[LAK on r²SCAN geometries] reduced-density amorphous InGaZnO₄ (ρ = 5.24 g cm⁻³), O atom (of a hydroxyl; neighbours Ga at 1.84 Å (which has 4 O), Zn at 2.00 Å (4 O); H at 0.982 Å; 0.98 Å from the defect) at interstitial H (charge +1; as a hydroxyl; nearest metals Ga at 2.3 Å, Zn at 2.6 Å, Zn at 2.8 Å, Ga at 3.3 Å and In at 3.5 Å) (remark: such values missed their lab check; a learned potential made the glass): ¹⁷O NMR quadrupolar coupling parameter C_Q = 7.27 MHz, quadrupolar asymmetry parameter η_Q = 0.60
[r2SCAN] a-In-Zn-O (cation ratio In:Zn = 1:3), O atom (bonded to 1 In and 3 Zn at 1.93 to 2.16 Å), pristine, quenched model 2 (remark: such values missed their lab check; a learned potential made the glass): ¹⁷O NMR quadrupolar coupling parameter C_Q = -1.80 MHz, quadrupolar asymmetry parameter η_Q = 0.72
[HSE06 on r²SCAN geometries] amorphous In-Ga-Zn oxide (In:Ga:Zn = 5:1:6), O atom (bonded to 3 In and 1 Zn at 2.00 to 2.27 Å), defect-free, quenched sample 1 (remark: such values missed their lab check; a learned potential made the glass): ¹⁷O NMR quadrupolar coupling parameter C_Q = 1.77 MHz
[r2SCAN] a-InGaZnO (In:Ga:Zn = 2:1:1), O atom (bonded to 1 In, 1 Ga and 1 Zn; 2.86 Å from the defect) at an O vacancy (charge 0; the missing O was bonded to 2 Ga and 1 Zn; nearest metals Ga at 1.4 Å, Ga at 1.5 Å, Zn at 2.1 Å, Ga at 2.8 Å and Ga at 3.7 Å) (remark: such values missed their lab check; a learned potential made the glass): ¹⁷O NMR quadrupolar coupling parameter C_Q = 4.26 MHz, quadrupolar asymmetry parameter η_Q = 0.63